Task: estimate the transition-state theory with Eckart tunneling on ωB97M-V//ωB97X-D3(BJ) result for the protolytic elimination of HF from WF6 + CH3OH to form W(CH3O)F5 in the gas phase (remark: this method missed its lab check on rates).
Answer: log10 k at 100 °C (high-pressure limit, k in cm³ molecule⁻¹ s⁻¹) -21.7, log10 k at 200 °C (high-pressure limit, k in cm³ molecule⁻¹ s⁻¹) -20.0, log10 k at 300 °C (high-pressure limit, k in cm³ molecule⁻¹ s⁻¹) -18.9 and log10 k at 400 °C (high-pressure limit, k in cm³ molecule⁻¹ s⁻¹) -18.1

Q: What does transition-state theory with Eckart tunneling on PW6B95-D3(BJ)//ωB97X-D3(BJ) give for the gas-phase reaction AlH(CH3)2 + SiH3N(CH3)2 → AlH(N(CH3)2)(CH3) + SiH3CH3 (remark: not checked against measurements; overstated, as the saddle lies below the reactants)?
A: The log10 k at 100 °C (high-pressure limit, k in cm³ molecule⁻¹ s⁻¹) is -17.8, the log10 k at 200 °C (high-pressure limit, k in cm³ molecule⁻¹ s⁻¹) is -17.5, the log10 k at 300 °C (high-pressure limit, k in cm³ molecule⁻¹ s⁻¹) is -17.3 and the log10 k at 400 °C (high-pressure limit, k in cm³ molecule⁻¹ s⁻¹) is -17.1.

Task: estimate the transition-state theory with Eckart tunneling on r2SCAN-D4//ωB97X-D3(BJ) result for the vapor-phase conversion of Mo(CO)5 into MoH(SiH3)(CO)5 via SiH4 oxidative addition (remark: the same calculation in ωB97M-V missed its lab check on rates; a far lower saddle may exist; may be far slower at low pressure).
Answer: log10 k at 100 °C (high-pressure limit, k in cm³ molecule⁻¹ s⁻¹) -17.7, log10 k at 200 °C (high-pressure limit, k in cm³ molecule⁻¹ s⁻¹) -16.6, log10 k at 300 °C (high-pressure limit, k in cm³ molecule⁻¹ s⁻¹) -15.9 and log10 k at 400 °C (high-pressure limit, k in cm³ molecule⁻¹ s⁻¹) -15.3

Q: What does transition-state theory with Eckart tunneling on r2SCAN-D4//ωB97X-D3(BJ) give for the abstraction reaction AlH(CH3)2 + CH3 → Al(CH3)2 + CH4 in the gas phase?
A: The log10 k at 100 °C (high-pressure limit, k in cm³ molecule⁻¹ s⁻¹) is -12.8, the log10 k at 200 °C (high-pressure limit, k in cm³ molecule⁻¹ s⁻¹) is -12.9, the log10 k at 300 °C (high-pressure limit, k in cm³ molecule⁻¹ s⁻¹) is -12.9 and the log10 k at 400 °C (high-pressure limit, k in cm³ molecule⁻¹ s⁻¹) is -12.8.

Q: What does transition-state theory with Eckart tunneling on PBE0-D3(BJ)//ωB97X-D3(BJ) give for the gas-phase oxidative addition Ir(MeCp) + CH3OH → IrH(CH3O)(MeCp) (remark: the same calculation in ωB97M-V missed its lab check on rates; needs a change of spin, so may be far slower; overstated, as the saddle lies below the reactants; may be far slower at low pressure; strong spin-orbit coupling is left out)?
A: The log10 of the high-pressure-limit rate constant (cm³ molecule⁻¹ s⁻¹) for the singlet pathway at 100 °C is -9.4, the log10 of the high-pressure-limit rate constant (cm³ molecule⁻¹ s⁻¹) for the singlet pathway at 200 °C is -9.4, the log10 of the high-pressure-limit rate constant (cm³ molecule⁻¹ s⁻¹) for the singlet pathway at 300 °C is -9.5 and the log10 of the high-pressure-limit rate constant (cm³ molecule⁻¹ s⁻¹) for the singlet pathway at 400 °C is -10.1.

Task: estimate the transition-state theory with Eckart tunneling on PW6B95-D3(BJ)//ωB97X-D3(BJ) result for the gas-phase silylation Zn(C2H5)2 + SiH4 → Zn(C2H5)(SiH3) + C2H6 (remark: not checked against measurements).
Answer: log10 k at 100 °C (high-pressure limit, k in cm³ molecule⁻¹ s⁻¹) -35.1, log10 k at 200 °C (high-pressure limit, k in cm³ molecule⁻¹ s⁻¹) -30.5, log10 k at 300 °C (high-pressure limit, k in cm³ molecule⁻¹ s⁻¹) -27.4 and log10 k at 400 °C (high-pressure limit, k in cm³ molecule⁻¹ s⁻¹) -25.2

Q: What does transition-state theory with Eckart tunneling on PW6B95-D3(BJ)//ωB97X-D3(BJ) give for the protolytic elimination of HCl from MoCl5 + N2H4 to form Mo(NH2NH)Cl4 in the gas phase (remark: the same calculation in ωB97M-V missed its lab check on rates; overstated, as the saddle lies below the reactants)?
A: The log10 k at 100 °C (high-pressure limit, k in cm³ molecule⁻¹ s⁻¹) is -11.7, the log10 k at 200 °C (high-pressure limit, k in cm³ molecule⁻¹ s⁻¹) is -12.4, the log10 k at 300 °C (high-pressure limit, k in cm³ molecule⁻¹ s⁻¹) is -12.8 and the log10 k at 400 °C (high-pressure limit, k in cm³ molecule⁻¹ s⁻¹) is -13.0.

Task: estimate the transition-state theory with Eckart tunneling on CCSD(T)//ωB97X-D3(BJ) result for the gas-phase protolysis NbF5 + HN(CH3)2 → Nb(N(CH3)2)F4 + HF (remark: the same calculation in ωB97M-V missed its lab check on rates; the pair may be trapped as a complex; its basis overbinds saddles with such heavy atoms, so the barrier is probably too low).
Answer: log10 k at 100 °C (high-pressure limit, k in cm³ molecule⁻¹ s⁻¹) -17.6, log10 k at 200 °C (high-pressure limit, k in cm³ molecule⁻¹ s⁻¹) -16.8, log10 k at 300 °C (high-pressure limit, k in cm³ molecule⁻¹ s⁻¹) -16.1 and log10 k at 400 °C (high-pressure limit, k in cm³ molecule⁻¹ s⁻¹) -15.7